When Heusler GaNbRu2 is calculated with r2SCAN meta-GGA, the volume is 14.6 Å3/atom.